Computed values

| Formula | Theory | Remark | Solute segregation energy from the preferred site in bulk molybdenum (negative for binding) [eV] |
|---|---|---|---|
| O diffusion along the Σ3 (110) twist grain boundary in bcc Mo | PBEsol | the same calculation in r2SCAN missed its lab check | -1.48 |